First-principles data

## As₆Ca₃HfSc₂ (C2/m, monoclinic)
r2SCAN meta-GGA results
colour parameter L*: 67
a* coordinate in CIELAB color space: -3
yellowness (b*): 8
colour coordinate C* (CIELAB): 8

## C22H32CdN12O10 (P-1)
r2SCAN+rVV10 shifted to the HSE06 gap results
refractive index extrapolated to infinite wavelength: 1.75
electronic contribution to the dielectric constant: 3.06
n(589 nm): 1.79
birefringence Δn at long wavelengths: 0.409
birefringence at 589 nm: 0.464
Abbe number Vd: 22